Simulation summary

Calculations on La4IrTe2Se in P2/m with r²SCAN+rVV10 (remark: metallic, and in good metals electrons carry most of the heat) yield a B/G of 2.22, a speed of sound (longitudinal) of 3.72 km/s, a S-wave velocity V_S of 1.97 km/s, a mean acoustic wave velocity of 2.20 km/s, a T_Debye of 209 K and a κ_ph,min of 0.43 W/m·K.

With r²SCAN+rVV10, we obtain for La3AuTe2 in C2/m (remark: metallic, and in good metals electrons carry most of the heat) a B/G of 2.86, a speed of sound (longitudinal) of 3.40 km/s, a S-wave velocity V_S of 1.66 km/s, a mean acoustic wave velocity of 1.87 km/s, a T_Debye of 174 K and a κ_ph,min of 0.37 W/m·K.

With r2SCAN, we obtain for distrontium stannate in P42/ncm a B/G of 2.16, a speed of sound (longitudinal) of 5.90 km/s, a S-wave velocity V_S of 3.15 km/s, a mean acoustic wave velocity of 3.52 km/s, a T_Debye of 427 K and a κ_ph,min of 1.1 W/m·K.

With r2SCAN, we obtain for CuAlSeS in I212121 a B/G of 2.31, a speed of sound (longitudinal) of 5.47 km/s, a S-wave velocity V_S of 2.87 km/s, a mean acoustic wave velocity of 3.21 km/s, a T_Debye of 352 K and a κ_ph,min of 0.85 W/m·K.

With r2SCAN, we obtain for Ca3ScAg4 in P4/mmm (remark: metallic, and in good metals electrons carry most of the heat) a B/G of 2.51, a speed of sound (longitudinal) of 3.74 km/s, a S-wave velocity V_S of 1.91 km/s, a mean acoustic wave velocity of 2.14 km/s, a T_Debye of 222 K and a κ_ph,min of 0.51 W/m·K.

With r2SCAN, we obtain for Ca2ZrPt3Ge4 in P-4m2 (remark: metallic, and in good metals electrons carry most of the heat) a B/G of 3.35, a speed of sound (longitudinal) of 4.18 km/s, a S-wave velocity V_S of 1.93 km/s, a mean acoustic wave velocity of 2.18 km/s, a T_Debye of 240 K and a κ_ph,min of 0.61 W/m·K.

With r2SCAN, we obtain for Hf2Mn3Al in P63/mmc (remark: metallic, and in good metals electrons carry most of the heat) a B/G of 1.09, a speed of sound (longitudinal) of 4.80 km/s, a S-wave velocity V_S of 3.08 km/s, a mean acoustic wave velocity of 3.39 km/s, a T_Debye of 398 K and a κ_ph,min of 0.95 W/m·K.

With r²SCAN+rVV10, we obtain for CrPSe3S in C2/m a B/G of 1.63, a speed of sound (longitudinal) of 3.55 km/s, a S-wave velocity V_S of 2.06 km/s, a mean acoustic wave velocity of 2.29 km/s, a T_Debye of 240 K and a κ_ph,min of 0.53 W/m·K.

Calculations on SrCaAg2P2 in P-3m1 with r2SCAN yield a B/G of 1.67, a speed of sound (longitudinal) of 4.78 km/s, a S-wave velocity V_S of 2.76 km/s, a mean acoustic wave velocity of 3.07 km/s, a T_Debye of 326 K and a κ_ph,min of 0.73 W/m·K.

With r²SCAN+U+rVV10, we obtain for FeC6O4Cl2·3H2O in C2/c a B/G of 2.21, a speed of sound (longitudinal) of 4.24 km/s, a S-wave velocity V_S of 2.25 km/s, a mean acoustic wave velocity of 2.52 km/s, a T_Debye of 342 K and a κ_ph,min of 1.0 W/m·K.

Calculations on Sc5Zr4 in I4/mmm with r2SCAN (remark: metallic, and in good metals electrons carry most of the heat) yield a B/G of 2.22, a speed of sound (longitudinal) of 4.75 km/s, a S-wave velocity V_S of 2.52 km/s, a mean acoustic wave velocity of 2.82 km/s, a T_Debye of 291 K and a κ_ph,min of 0.66 W/m·K.

With r²SCAN+rVV10, we obtain for C10H16ClN in P21 a B/G of 2.67, a speed of sound (longitudinal) of 3.59 km/s, a S-wave velocity V_S of 1.80 km/s, a mean acoustic wave velocity of 2.02 km/s, a T_Debye of 283 K and a κ_ph,min of 0.89 W/m·K.

With r²SCAN+U, we obtain for KNi(SeO4)2 in P-1 a B/G of 1.47, a speed of sound (longitudinal) of 4.16 km/s, a S-wave velocity V_S of 2.49 km/s, a mean acoustic wave velocity of 2.75 km/s, a T_Debye of 338 K and a κ_ph,min of 0.86 W/m·K.

With r²SCAN+rVV10, we obtain for Ag2CuGeTe4 in I-4 (remark: metallic, and in good metals electrons carry most of the heat) a B/G of 4.32, a speed of sound (longitudinal) of 3.34 km/s, a S-wave velocity V_S of 1.40 km/s, a mean acoustic wave velocity of 1.59 km/s, a T_Debye of 154 K and a κ_ph,min of 0.36 W/m·K.

With r2SCAN, we obtain for TaCoIrPt in Pmmm (remark: metallic, and in good metals electrons carry most of the heat) a B/G of 1.82, a speed of sound (longitudinal) of 5.12 km/s, a S-wave velocity V_S of 2.89 km/s, a mean acoustic wave velocity of 3.21 km/s, a T_Debye of 394 K and a κ_ph,min of 1.0 W/m·K.

With r2SCAN, we obtain for Ca2PdInO6 in P21/c (remark: metallic, and in good metals electrons carry most of the heat) a B/G of 2.50, a speed of sound (longitudinal) of 6.60 km/s, a S-wave velocity V_S of 3.37 km/s, a mean acoustic wave velocity of 3.78 km/s, a T_Debye of 489 K and a κ_ph,min of 1.4 W/m·K.

Calculations on ScFe6Ga6 in Immm with r2SCAN (remark: metallic, and in good metals electrons carry most of the heat) yield a B/G of 1.84, a speed of sound (longitudinal) of 5.60 km/s, a S-wave velocity V_S of 3.14 km/s, a mean acoustic wave velocity of 3.50 km/s, a T_Debye of 434 K and a κ_ph,min of 1.1 W/m·K.

With r2SCAN, we obtain for WCrMn in Imma (remark: metallic, and in good metals electrons carry most of the heat) a B/G of 2.28, a speed of sound (longitudinal) of 5.44 km/s, a S-wave velocity V_S of 2.86 km/s, a mean acoustic wave velocity of 3.20 km/s, a T_Debye of 406 K and a κ_ph,min of 1.1 W/m·K.

Calculations on LaSnOSe2 in P4/nmm with r²SCAN+rVV10 (remark: metallic, and in good metals electrons carry most of the heat) yield a B/G of 2.15, a speed of sound (longitudinal) of 3.62 km/s, a S-wave velocity V_S of 1.94 km/s, a mean acoustic wave velocity of 2.16 km/s, a T_Debye of 225 K and a κ_ph,min of 0.51 W/m·K.

Calculations on VMo4Ir5 in P4/mmm with r2SCAN (remark: metallic, and in good metals electrons carry most of the heat) yield a B/G of 1.82, a speed of sound (longitudinal) of 5.95 km/s, a S-wave velocity V_S of 3.35 km/s, a mean acoustic wave velocity of 3.73 km/s, a T_Debye of 455 K and a κ_ph,min of 1.2 W/m·K.

Calculations on olivine-type Ca2GeS4 with r²SCAN+rVV10 yield a B/G of 2.37, a speed of sound (longitudinal) of 5.22 km/s, a S-wave velocity V_S of 2.71 km/s, a mean acoustic wave velocity of 3.03 km/s, a T_Debye of 309 K and a κ_ph,min of 0.69 W/m·K.

With r2SCAN, we obtain for LaCu6Ga4 in P-6m2 (remark: metallic, and in good metals electrons carry most of the heat) a B/G of 2.51, a speed of sound (longitudinal) of 4.62 km/s, a S-wave velocity V_S of 2.36 km/s, a mean acoustic wave velocity of 2.64 km/s, a T_Debye of 317 K and a κ_ph,min of 0.84 W/m·K.

Calculations on Sr2PtIn2 in C2/m with r2SCAN (remark: metallic, and in good metals electrons carry most of the heat) yield a B/G of 2.52, a speed of sound (longitudinal) of 3.13 km/s, a S-wave velocity V_S of 1.59 km/s, a mean acoustic wave velocity of 1.79 km/s, a T_Debye of 172 K and a κ_ph,min of 0.37 W/m·K.

Calculations on Mg3Rh4Al in R-3m with r2SCAN (remark: metallic, and in good metals electrons carry most of the heat) yield a B/G of 1.89, a speed of sound (longitudinal) of 5.81 km/s, a S-wave velocity V_S of 3.23 km/s, a mean acoustic wave velocity of 3.60 km/s, a T_Debye of 442 K and a κ_ph,min of 1.2 W/m·K.

Calculations on Ba2Pt6GaSi in R-3m with r2SCAN (remark: metallic, and in good metals electrons carry most of the heat) yield a B/G of 3.85, a speed of sound (longitudinal) of 3.63 km/s, a S-wave velocity V_S of 1.59 km/s, a mean acoustic wave velocity of 1.80 km/s, a T_Debye of 193 K and a κ_ph,min of 0.49 W/m·K.

Calculations on Y3Ru4Al12 in P63/mmc with r2SCAN (remark: metallic, and in good metals electrons carry most of the heat) yield a B/G of 1.61, a speed of sound (longitudinal) of 6.77 km/s, a S-wave velocity V_S of 3.94 km/s, a mean acoustic wave velocity of 4.37 km/s, a T_Debye of 510 K and a κ_ph,min of 1.2 W/m·K.

With r2SCAN, we obtain for GdZnGa in P63/mmc (remark: metallic, and in good metals electrons carry most of the heat) a B/G of 1.41, a speed of sound (longitudinal) of 4.34 km/s, a S-wave velocity V_S of 2.62 km/s, a mean acoustic wave velocity of 2.90 km/s, a T_Debye of 316 K and a κ_ph,min of 0.71 W/m·K.

With r2SCAN, we obtain for Ni4Al3Ge in R3 (remark: metallic, and in good metals electrons carry most of the heat) a B/G of 1.94, a speed of sound (longitudinal) of 6.57 km/s, a S-wave velocity V_S of 3.63 km/s, a mean acoustic wave velocity of 4.05 km/s, a T_Debye of 525 K and a κ_ph,min of 1.5 W/m·K.

With r²SCAN+rVV10, we obtain for C13H14Cl2SiZr in P-1 a B/G of 1.67, a speed of sound (longitudinal) of 3.55 km/s, a S-wave velocity V_S of 2.05 km/s, a mean acoustic wave velocity of 2.27 km/s, a T_Debye of 307 K and a κ_ph,min of 0.87 W/m·K.

Calculations on Sr2Ga3 in Cmcm with r2SCAN (remark: metallic, and in good metals electrons carry most of the heat) yield a B/G of 1.43, a speed of sound (longitudinal) of 4.08 km/s, a S-wave velocity V_S of 2.46 km/s, a mean acoustic wave velocity of 2.72 km/s, a T_Debye of 267 K and a κ_ph,min of 0.54 W/m·K.

Calculations on TmAu3 in Pmmn with r2SCAN (remark: metallic, and in good metals electrons carry most of the heat) yield a B/G of 3.57, a speed of sound (longitudinal) of 3.20 km/s, a S-wave velocity V_S of 1.44 km/s, a mean acoustic wave velocity of 1.63 km/s, a T_Debye of 181 K and a κ_ph,min of 0.47 W/m·K.

Calculations on Hf3Fe2Cu in P4/mmm with r2SCAN (remark: metallic, and in good metals electrons carry most of the heat) yield a B/G of 2.29, a speed of sound (longitudinal) of 4.23 km/s, a S-wave velocity V_S of 2.22 km/s, a mean acoustic wave velocity of 2.48 km/s, a T_Debye of 293 K and a κ_ph,min of 0.76 W/m·K.